At the ωB97X-D3(BJ) level, gaseous FeF⁻ (quintet, anion of: iron monofluoride) shows a Hirshfeld partial charge on iron of -0.56 e, a Hirshfeld partial charge on fluorine of -0.44 e, a Hirshfeld spin population on the Fe atom of 3.89 and a Hirshfeld spin population on the F atom of 0.11.
At the ωB97M-V/SMD//B3LYP-D4 level, the SiF3-OB(OH)2 + HF2⁻ reaction in water (Si–O cleavage, borosilicate glass cluster model) (extra explicit waters: 3, etchant: 1 M, mechanism: associative) (remark: this method missed its lab check) shows a Gibbs free energy of activation ΔG‡ at 25 °C for the greatest climb from the reactants or any previously reached minimum of 19.4 kJ mol⁻¹ and a log10(k_Eyring/s⁻¹) per bond at 25 °C with 1 mol/L etchant of 9.4.
According to r2SCAN+rVV10, the reaction Si-N + HBr → Si-Br + H-N of one molecule with one Si-N bond in amorphous Si2N2O (at one 1.72 Å bond picked for a low transition state, with the attacked Si bonded to 1 O and 3 N, and the leaving N to 3 Si at angles of 87° and 122° to the bond) (remark: not checked against measurements; a learned potential made the glass) has an E(pre-reaction complex) − E(empty glass) − E(free molecule) of 0.42 eV.
At the B2GP-PLYP-D3(BJ)//ωB97X-D3(BJ) level, electron-impact cracking of CH3CF=CH2 gas to CH3CFCH⁺ + H + 2e⁻ (parent molecule: 2-fluoropropene) (remark: this method's mean absolute error is over its lab check's limit) shows a thermodynamic threshold energy at 0 K of 13.86 eV.
At the ωB97M(2)//PBE0-D3(BJ) level, the gas-phase reaction WCl5 + HF → WFCl4 + HCl (remark: not checked against measurements; spin-orbit coupling is treated only roughly; the barrier from the reactants' complex may be much higher) shows a single-step enthalpy barrier at 298 K from separated reactants of 12.3 kJ mol⁻¹.
According to r2SCAN-D4//ωB97X-D3(BJ), the product complex of the gas-phase ligand exchange Al(CH3CH(CH3)O)(CH3)2 + Zn(C2H5)2 → Al(CH3CH(CH3)O)(C2H5)(CH3) + Zn(C2H5)(CH3) (singlet spin state) (remark: not checked against measurements) has a ΔH_298 with respect to the isolated reactants of -91.6 kJ mol⁻¹.
At the PBEsol Born charges level, the cell's unreacted Ge-H bonds (8, held in place) around the step Si2H6(g) → Si2H5* + H* (at two bonded surface atoms (bare Ge and bare Ge)) on Ge(110) with adsorbed H covering the rest of the surface (1.4 nm² supercell) (remark: not checked against measurements; the product may have lower forms; rough, from few k-points) shows a combined infrared band strength of their stretches following the step, for polarisation normal to the surface of 90 km/mol.
According to scalar-relativistic MP2, a free pair of neutral rubidium and bismuth atoms (lowest-lying state found, central collision (b = 0), energy in the centre-of-mass frame) (remark: not checked against measurements) has a closest-approach distance at 300 eV of 0.992 Å, a closest-approach distance at 1000 eV of 0.734 Å and a closest-approach distance at 3000 eV of 0.530 Å.
At the TASK level, an O vacancy near the interface of amorphous ZrO2 on amorphous Al2O3 (4.2 Å into the amorphous ZrO2 from interface 1, at a site bonded to 3 Zr) (remark: one site in one model; a nearby site is lower; a lower state of another sort isn't counted; a lower structure may be missing; the same calculation in HSE06 missed its lab check) shows an effective correlation energy U_eff at charge state +1 of 0.39 eV.
According to r2SCAN with half a core hole, an O atom (neighbours Zn at 1.92 Å (which has 4 O), Zn at 2.02 Å (4 O), Zn at 2.07 Å (4 O), In at 2.16 Å (5 O)) in amorphous indium-zinc oxide (1:1 In:Zn) (defect-free, melt-quenched sample 1, broadened by 1 eV, energy scale aligned to the experimental peak of ZnO) (remark: not checked against measurements; a learned potential made the glass) has an O K-edge XANES peak height (absolute cross section, peak 1 of 2) of 1.30 Mb and an O K-edge XANES peak height (absolute cross section, 2nd of 2 peaks) of 0.90 Mb.
According to a collision-limit estimate on CCSD(T)//PBE0-D3(BJ), the gas-phase reaction TiI4 → TiI3 + I (remark: not checked against measurements) has an upper-bound log10 k(p→∞) at 200 °C, with k in s⁻¹ of -9.8, an upper-bound log10 k(p→∞) at 300 °C, with k in s⁻¹ of -5.0 and an upper-bound log10 k(p→∞) at 400 °C, with k in s⁻¹ of -1.6.
According to rev-vdW-DF2, an ordered monolayer of the carboxylic acid C9H18O2 (R-COOH → RCOO* + ½ H2, R = octyl) on clean Cu(100) (4.51 molecules per square nanometre, with 2 in the computational cell) (remark: this kind of calculation missed its lab check; such tilts were far too large) has an average tilt of the tails away from the perpendicular to the surface of 38 degrees.
At the HSE06 on r2SCAN geometries level, an O atom (neighbours Ga at 1.85 Å (which has 3 O), Zn at 1.96 Å (4 O), Zn at 2.02 Å (4 O); 2.94 Å from the defect) at an O vacancy (charge +1; the missing O was bonded to 1 Ga and 2 Zn; nearest metals Ga at 1.7 Å, Zn at 1.9 Å, Zn at 2.3 Å, Zn at 3.3 Å and Zn at 3.6 Å) in amorphous gallium-zinc oxide (1:5 Ga:Zn) (remark: not checked against measurements; a learned potential made the glass; the structure isn't a minimum in HSE06; this form is never the stable one in HSE06) shows a contact hyperfine parameter for O-17 of -36.8 MHz, a ¹⁷O hyperfine principal value (smallest in magnitude) of -26.3 MHz, a ¹⁷O hyperfine principal value (intermediate in magnitude) of -26.9 MHz and a ¹⁷O hyperfine principal value (largest in magnitude) of -57.3 MHz.
According to ωB97M-V//ωB97X-D3(BJ), the gas-phase dissociative ionization e⁻ + SiF3(SMe) → SiF2(SMe)⁺ + F + 2 e⁻ (remark: not checked against measurements) has a thermodynamic threshold energy at 0 K of 14.31 eV.
According to transition-state theory on rev-vdW-DF2//r2SCAN+rVV10, the reaction AsH3 → AsH2* + H* (with the H going to the surface's O, opening one of the surface's Si-O bonds) on amorphous SiO2 surface with an OH density of 4.1 nm⁻² (1.45 nm² supercell, gas pressure 10 Pa) (remark: this method missed its lab check on sticking probabilities; one patch of a glass that a learned potential made; the product can fall back, so it assumes a further step that takes 1 s; the slab has a lower form) has a log10 of the net rate per site in s⁻¹ at 150 °C, ignoring competing reactions of -20.8, a log10 of the net rate per site in s⁻¹ at 250 °C, ignoring competing reactions of -18.9, a log10 of the net rate per site in s⁻¹ at 350 °C, ignoring competing reactions of -17.6 and a log10 of the net rate per site in s⁻¹ at 450 °C, ignoring competing reactions of -16.6.
According to r2SCAN+rVV10, a surface Si atom (bonded to 3 Si, and to F of the adsorbate; 0.3 Å below the adsorbate-free surface's top heavy atom) beside reacted HF (split into F (on Si) and H (on Si)) on bare (100)-oriented silicon surface with asymmetric dimers in a primitive (2×2) pattern (surface coverage 0.85 nm⁻²) (remark: other products may be lower) has a min. Si-Si bond distance of 2.36 Å, a largest bond length d(Si–Si) of 2.40 Å and a substrate–adsorbate bond distance d(Si–F) of 1.61 Å.